Task: estimate the HSE06-D3//r2SCAN+rVV10 result for 2,2,6,6-tetramethyl-3,5-heptanedione (enol) adsorbed on Si(100)-(2×1), with one H on each dimer atom (coverage 0.42 per nm², reacted: C11H21O2 (with H from the surface, on Si)) (remark: not checked against measurements; other products may be lower).
Answer: ΔE_ads, reactive, from the gas phase (exothermic < 0) -1.45 eV

Task: estimate the rev-vdW-DF2//r2SCAN+rVV10 result for Ta(NtBu)(NMe2)3 adsorbed on α-cristobalite SiO2(101) with 4.9 single silanols per nm² (coverage 0.61 per nm², reacted: TaC10H29N4 (with H2 from the surface, on O)) (remark: the same calculation in r2SCAN+rVV10 missed its lab check; other products may be lower).
Answer: ΔE_ads, reactive, from the gas phase (exothermic < 0) -2.58 eV

Task: estimate the r2SCAN+rVV10 result for Hf(NEtMe)4 adsorbed on amorphous HfO2 with 6.7 OH per nm² (coverage 0.42 per nm², reacted: HfC12H33N4 (with H from the surface, on O)) (remark: not checked against measurements; one small patch, and a learned potential made the glass; other products may be lower).
Answer: ΔE_ads, reactive, from the gas phase (exothermic < 0) -2.49 eV

Q: What does HSE06-D3//r2SCAN+rVV10 give for hydroxylated α-Al2O3(1-102) with 4.1 terminal OH and 4.1 bridging OH per nm², with SiCl4 adsorbed (coverage 0.82 per nm², reacted: split into SiCl3 (on O) and Cl (on Al), 1 Si-Cl bond opened) (remark: not checked against measurements; other products may be lower)?
A: The ΔE_ads, reactive, from the gas phase (exothermic < 0) is -2.01 eV.